Within GGA-PBEsol, the band of the twist of SiH2 bonded to Cl and Ge (one mode per cell) at the reacting site after the step SiH2Cl2(g) → SiH2Cl* + Cl* (at the two atoms of one dimer (bare Si and bare Ge)) on H/Si(001)-(2×1) (fully covered apart from the reacting sites) (in-plane cell area of 2.4 nm²) (remark: not checked against measurements; the product may have lower forms) is found to have an IR intensity per cell with the field normal to the surface of 0.0 km/mol.
The band of the Hf-N stretch of N bonded to two C and Hf (mixed with the rock of CH3 bonded to N; the 2nd highest in wavenumber of 3 such; one mode per cell) at the reacting site after the step O-H* + Hf(NEtMe)4 → O-Hf(NEtMe)3* + HNEtMe on alpha-cristobalite SiO₂ (101) surface carrying 4.9 × 10¹⁴ single silanols/cm² (in-plane cell area of 1.6 nm²) was studied in rev-vdW-DF2 (remark: not checked against measurements; the product may have lower forms), where its IR intensity per cell with the field normal to the surface equals 1.9 km/mol.